Calculated properties

optB88-vdW//rev-vdW-DF2 run on Al(CH3)* on Mo(110), surface cell area 1.12 nm² (remark: not checked against measurements; lies above a mixture of thinner and denser layers in rev-vdW-DF2) finished: mean reaction energy per adsorbate for forming the adlayer from Al(s), CH4(g) and H2(g), at 5.3 nm⁻² = -0.92 eV
rev-vdW-DF2 run on an adlayer of atomic Co on Al/Co-terminated CoAl(110), 0.91 nm² cell (remark: not checked against measurements) finished: E_f per adsorbate at 17.6 nm⁻² (average, referenced to bulk Co) = 0.28 eV
r2SCAN+rVV10//rev-vdW-DF2 run on adlayer of Cp on Si-terminated C54-TiSi2(111), surface cell area 1.82 nm² (remark: not checked against measurements; the surface itself rearranges; at best metastable in rev-vdW-DF2) finished: mean energy of formation per adsorbate from CH4(g) and H2(g) at 5.5 per nm² = 6.94 eV
rev-vdW-DF2 run on an adlayer of OH on Pt(111), 1.29 nm² cell (remark: at best metastable in rev-vdW-DF2; lies above a mixture of thinner and denser layers in rev-vdW-DF2) finished: mean energy of formation per adsorbate from H2O(g) and H2(g) at 4.7 per nm² = 0.49 eV
optB88-vdW//rev-vdW-DF2 run on atomic O adlayer on Si-terminated hexagonal MoSi2(10-11), surface cell area 1.07 nm² (remark: not checked against measurements; the surface itself rearranges; at best metastable in rev-vdW-DF2) finished: mean formation energy per adsorbate at 20.6 per nm², against O2(g) = -3.68 eV
r2SCAN+rVV10//rev-vdW-DF2 run on adsorbate layer of CHC on Al3Ta(110) with Al termination, surface cell area 1.4 nm² (remark: not checked against measurements; the surface itself rearranges) finished: mean energy of formation per adsorbate from CH4(g) and H2(g) at 2.9 per nm² = 3.49 eV, mean energy of formation per adsorbate from CH4(g) and H2(g) at 4.3 per nm² = 3.46 eV, mean energy of formation per adsorbate from CH4(g) and H2(g) at 7.2 per nm² = 3.58 eV
r2SCAN+rVV10//rev-vdW-DF2 run on atomic P adlayer on Rh(111), surface cell area 1.01 nm² (remark: the slab's lower magnetic state isn't used) finished: mean energy of formation per adsorbate from PH3(g) and H2(g) at 13.9 per nm² = -1.29 eV, mean energy of formation per adsorbate from PH3(g) and H2(g) at 15.9 per nm² = -1.11 eV
rev-vdW-DF2 run on an adlayer of SiH3 on Si-terminated IrSi(011) (axes b < a < c), 1.57 nm² cell (remark: not checked against measurements; at best metastable in rev-vdW-DF2; lies above a mixture of thinner and denser layers in rev-vdW-DF2) finished: mean energy of formation per adsorbate from SiH4(g) and H2(g) at 8.3 per nm² = -0.74 eV
r2SCAN+rVV10//rev-vdW-DF2 run on an adlayer of Me-amd on Si-terminated CoSi2(111), 1.49 nm² cell, Me-amd: N,N'-dimethylacetamidinate (remark: not checked against measurements) finished: Ē_f per adsorbate (θ = 0.7 nm⁻², zero of energy: CH4(g), NH3(g), H2(g)) = 3.26 eV, Ē_f per adsorbate (θ = 1.3 nm⁻², zero of energy: CH4(g), NH3(g), H2(g)) = 3.39 eV, Ē_f per adsorbate (θ = 2.0 nm⁻², zero of energy: CH4(g), NH3(g), H2(g)) = 3.51 eV, Ē_f per adsorbate (θ = 2.7 nm⁻², zero of energy: CH4(g), NH3(g), H2(g)) = 3.64 eV, Ē_f per adsorbate (θ = 3.4 nm⁻², zero of energy: CH4(g), NH3(g), H2(g)) = 3.82 eV
optB88-vdW//rev-vdW-DF2 run on adsorbate layer of (CH3)3CN on TaSi2(10-12) with Si termination, surface cell area 1.53 nm² (remark: not checked against measurements; the surface itself rearranges; may be far too high, as forms that rebuild the surface were set aside) finished: Ē_f per adsorbate (θ = 4.6 nm⁻², zero of energy: CH4(g), NH3(g), H2(g)) = 2.66 eV
r2SCAN+rVV10//rev-vdW-DF2 run on OH* on Ni(111), surface cell area 0.85 nm² (remark: not checked against measurements; at best metastable in rev-vdW-DF2; its magnetic state may differ from rev-vdW-DF2's) finished: mean energy of formation per adsorbate from H2O(g) and H2(g) at 14.2 per nm² = -0.20 eV, mean energy of formation per adsorbate from H2O(g) and H2(g) at 15.3 per nm² = -0.11 eV
rev-vdW-DF2 run on adlayer of atomic Si on Ni/Si-terminated NiSi(010) (axes b < a < c), surface cell area 1.16 nm² (remark: not checked against measurements; at best metastable in rev-vdW-DF2) finished: mean energy of formation per adsorbate from SiH4(g) and H2(g) at 15.6 per nm² = -0.30 eV, mean energy of formation per adsorbate from SiH4(g) and H2(g) at 17.3 per nm² = -0.15 eV
RPBE//rev-vdW-DF2 run on an adlayer of CH3C on Si-terminated PtSi(011) (axes b < a < c), 1.58 nm² cell (remark: not checked against measurements) finished: mean energy of formation per adsorbate from CH4(g) and H2(g) at 0.6 per nm² = 3.07 eV
optB88-vdW//rev-vdW-DF2 run on an adlayer of atomic O on Ru(0001), 1.02 nm² cell finished: mean formation energy per adsorbate at 13.8 per nm², against O2(g) = -2.41 eV, mean formation energy per adsorbate at 15.7 per nm², against O2(g) = -2.28 eV
optB88-vdW//rev-vdW-DF2 run on Al/Ir-terminated IrAl(110) with an adlayer of P atoms, surface cell area 1.02 nm² (remark: not checked against measurements) finished: mean energy of formation per adsorbate from PH3(g) and H2(g) at 1.0 per nm² = -1.25 eV, mean energy of formation per adsorbate from PH3(g) and H2(g) at 3.9 per nm² = -1.11 eV, mean energy of formation per adsorbate from PH3(g) and H2(g) at 5.9 per nm² = -1.04 eV, mean energy of formation per adsorbate from PH3(g) and H2(g) at 7.8 per nm² = -0.89 eV, mean energy of formation per adsorbate from PH3(g) and H2(g) at 9.8 per nm² = -0.81 eV, mean energy of formation per adsorbate from PH3(g) and H2(g) at 11.7 per nm² = -0.74 eV
optB88-vdW//rev-vdW-DF2 run on an adlayer of atomic Al on Al/Rh-terminated RhAl(110), 1.01 nm² cell (remark: not checked against measurements; lies above a mixture of thinner and denser layers in rev-vdW-DF2) finished: E_f per adsorbate at 5.9 nm⁻² (average, referenced to bulk Al) = -0.44 eV, E_f per adsorbate at 7.9 nm⁻² (average, referenced to bulk Al) = -0.42 eV, E_f per adsorbate at 9.9 nm⁻² (average, referenced to bulk Al) = -0.40 eV
rev-vdW-DF2 run on adlayer of Me-amd on Sc/Si-terminated ScSi(010) (axes c < a < b), 1.6 nm² cell, Me-amd: N,N'-dimethylacetamidinate (remark: not checked against measurements; a forced packing, past saturation; the program warned about an electronic state; may be far too high, as forms that rebuild the surface were set aside) finished: Ē_f per adsorbate (θ = 5.0 nm⁻², zero of energy: CH4(g), NH3(g), H2(g)) = 3.60 eV
rev-vdW-DF2 run on atomic iodine overlayer on the molybdenum/nitrogen-terminated (001) facet of beta-phase Mo2N, surface cell area 1.08 nm² (remark: not checked against measurements) finished: mean formation energy per adsorbate at 6.5 per nm², against I2(g) = -2.14 eV
rev-vdW-DF2 run on adsorbed layer of O atoms on Si-terminated NiSi2(111), surface cell area 1.15 nm² (remark: not checked against measurements; the surface itself rearranges; at best metastable in rev-vdW-DF2; lies above a mixture of thinner and denser layers in rev-vdW-DF2; may be far too high, as forms that rebuild the surface were set aside) finished: mean formation energy per adsorbate at 12.2 per nm², against O2(g) = -2.72 eV
r2SCAN+rVV10//rev-vdW-DF2 run on an adlayer of SiCl on Ru/Si-terminated CsCl-type RuSi(110), 0.97 nm² cell (remark: not checked against measurements) finished: Ē_f per adsorbate (θ = 9.3 nm⁻², zero of energy: SiH4(g), HCl(g), H2(g)) = -1.23 eV, Ē_f per adsorbate (θ = 10.3 nm⁻², zero of energy: SiH4(g), HCl(g), H2(g)) = -1.06 eV
RPBE//rev-vdW-DF2 run on adlayer of MeCp on Al/Sc-terminated Al3Sc(111), surface cell area 2.03 nm² (remark: not checked against measurements) finished: mean energy of formation per adsorbate from CH4(g) and H2(g) at 0.5 per nm² = 6.65 eV, mean energy of formation per adsorbate from CH4(g) and H2(g) at 1.0 per nm² = 6.72 eV, mean energy of formation per adsorbate from CH4(g) and H2(g) at 1.5 per nm² = 6.78 eV, mean energy of formation per adsorbate from CH4(g) and H2(g) at 2.0 per nm² = 6.88 eV
r2SCAN+rVV10//rev-vdW-DF2 run on an adlayer of HCOO on Co(0001), 0.85 nm² cell (remark: not checked against measurements) finished: Ē_f per adsorbate (θ = 8.2 nm⁻², zero of energy: H2O(g), CH4(g), H2(g)) = 1.23 eV, Ē_f per adsorbate (θ = 9.4 nm⁻², zero of energy: H2O(g), CH4(g), H2(g)) = 1.44 eV, Ē_f per adsorbate (θ = 10.6 nm⁻², zero of energy: H2O(g), CH4(g), H2(g)) = 1.67 eV
optB88-vdW//rev-vdW-DF2 run on CN-covered Si-terminated HfSi(210) surface (cell axes b < c < a), surface cell area 1.07 nm² (remark: not checked against measurements; the surface itself rearranges) finished: Ē_f per adsorbate (θ = 6.5 nm⁻², zero of energy: CH4(g), NH3(g), H2(g)) = 2.15 eV
RPBE//rev-vdW-DF2 run on CH3C* on Ir(111), surface cell area 1.03 nm² finished: mean energy of formation per adsorbate from CH4(g) and H2(g) at 1.0 per nm² = 1.35 eV, mean energy of formation per adsorbate from CH4(g) and H2(g) at 2.9 per nm² = 1.42 eV, mean energy of formation per adsorbate from CH4(g) and H2(g) at 3.9 per nm² = 1.47 eV, mean energy of formation per adsorbate from CH4(g) and H2(g) at 4.8 per nm² = 1.54 eV, mean energy of formation per adsorbate from CH4(g) and H2(g) at 5.8 per nm² = 1.60 eV, mean energy of formation per adsorbate from CH4(g) and H2(g) at 6.8 per nm² = 1.68 eV